{"formula": "(110)-oriented tetragonal CaLa5 surface", "sg": "P4/mmm", "case": "t_film = 5.1 Å", "xc": "hybrid DFT (HSE06)", "work function [eV]": 2.7}
{"formula": "(010)-oriented orthorhombic ReFeP surface", "sg": "Pnma", "case": "t_film = 5.6 Å", "xc": "DFT (r2SCAN)", "remark": "doubtful", "work function [eV]": 4.9}
{"formula": "(10-11)-oriented rhombohedral Pt6Zn8Al surface", "sg": "R-3", "case": "t_film = 11.7 Å", "xc": "DFT (LDA)", "work function [eV]": 4.6}
{"formula": "(001)-oriented tetragonal Rh4Ni surface", "sg": "I4/mmm", "case": "t_film = 18.2 Å", "xc": "DFT-PBEsol", "work function [eV]": 5.3}
{"formula": "ZrSe3", "case": "Sb-for-Se substitution (3-fold site) in a sheet, 4.17% Sb substitution", "xc": "DFT-PBEsol", "remark": "doubtful: the cells may differ in a second way, such as a distortion that only some of them made, so their differences needn't come from the stated change", "work function [eV]": 4.8}
{"formula": "(11-20)-oriented rhombohedral Ba2PtAl2 surface", "sg": "R-3m", "case": "t_film = 6.4 Å", "xc": "DFT-PBEsol", "work function [eV]": 2.6}
{"formula": "Nb3Se2", "case": "neutral Nb vacancy (10-fold site) in a sheet, 45-atom cell", "xc": "HSEsol", "work function [eV]": 4.2}
{"formula": "(11-20)-oriented hexagonal Ta2BP surface", "sg": "P63/mmc", "case": "t_film = 6.6 Å", "xc": "r2SCAN+SOC", "work function [eV]": 4.4}
{"formula": "CoPt", "sg": "P4/nmm", "case": "(001) surface, 7.2 Å film", "xc": "DFT-PBEsol", "work function [eV]": 5.6}
{"formula": "Sr2BiF2", "case": "slab cut parallel to the (101) plane, slab thickness of about 8 Å, surface indexed in the ordered cell", "xc": "DFT-PBEsol", "remark": "doubtful", "work function [eV]": 2.2}
{"formula": "ScBi2SbSe6", "case": "As-for-Se substitution (site 2 of 6) in a sheet, substitution level 1/24", "xc": "DFT (LDA)", "remark": "doubtful", "work function [eV]": 6.0}
{"formula": "KNi2Sb2P2", "sg": "Immm", "case": "(100) surface, 6.3 Å film", "xc": "DFT (LDA)", "work function [eV]": 4.1}
{"formula": "Sc5SnTe5", "sg": "C2/m", "case": "(100) surface, 18.4 Å film", "xc": "HSE12s", "work function [eV]": 3.7}
{"formula": "(10-10)-oriented trigonal MnIr3Al2 surface", "sg": "P-3m1", "case": "t_film = 14.7 Å", "xc": "optB88-vdW", "work function [eV]": 4.7}
{"formula": "CaPd2Sb", "sg": "Pnma", "case": "(110) surface, 7.8 Å film", "xc": "DFT-PBEsol", "work function [eV]": 4.2}
{"formula": "(10-10)-oriented hexagonal Y2ZrIr3 surface", "sg": "P63/mmc", "case": "t_film = 4.9 Å", "xc": "HSEsol", "work function [eV]": 3.2}
{"formula": "(11-20)-oriented rhombohedral ordered In0.75Al0.25P surface", "sg": "R-3m", "case": "t_film = 7.6 Å", "xc": "DFT (r2SCAN)", "work function [eV]": 5.1}
{"formula": "Pd4Au5", "sg": "Immm", "case": "(010) surface, 8.5 Å film", "xc": "mTASK", "work function [eV]": 4.2}
{"formula": "(110)-oriented tetragonal BaY2Ag3 surface", "sg": "P4/mmm", "case": "t_film = 10.5 Å", "xc": "hybrid DFT (HSE06)", "work function [eV]": 2.8}
{"formula": "(101)-oriented tetragonal Rh3BSn surface", "sg": "P4/mbm", "case": "t_film = 10.2 Å", "xc": "r2SCAN+SOC", "work function [eV]": 4.4}
{"formula": "SrPdAl3", "case": "slab cut parallel to the (100) plane, approximately 13 Å thick, with Mg on the outermost Al sites", "xc": "hybrid DFT (HSE06)", "work function [eV]": 3.5}
{"formula": "(010)-oriented monoclinic PtSeTe surface", "sg": "P21/m", "case": "t_film = 5.9 Å", "xc": "DFT-PBEsol", "work function [eV]": 5.1}
{"formula": "Rh4NiSi2", "sg": "R-3m", "case": "(10-11) surface, 10.3 Å film", "xc": "r2SCAN+rVV10", "work function [eV]": 4.5}
{"formula": "Sc4ZrPd5", "sg": "P4/mmm", "case": "(101) surface, 9.5 Å film", "xc": "r2SCAN+SOC", "work function [eV]": 3.7}